First-principles data

Calculations on Pb2SmAl3O8 (space group Pn-3m) with HSE06 (remark: 4f levels left out) yield a calculated band gap of 4.07 eV. Calculations on monoclinic silicon pyrophosphate with HSE06 yield a calculated band gap of 8.24 eV. With HSE06, we obtain for C22H10N8PtS8 (space group P-1) a calculated band gap of 0.87 eV. Calculations on Y3Ni4Sn2Si2 (space group Immm) with r2SCAN yield a calculated band gap of 0.00 eV. Calculations on Na3TlF6 (space group R-3) with HSE06 yield a calculated band gap of 5.59 eV. Calculations on FePd5Au2 (space group I4/mmm) with HSE06 yield a calculated band gap of 0.00 eV. Calculations on Ba4Zr3TiO12 (space group I4mm) with GW (G₀W₀@r2SCAN) yield a calculated band gap of 4.53 eV. With HSE06, we obtain for C4H6Cl4Cu4N4 (space group P2_1/c) a calculated band gap of 1.25 eV.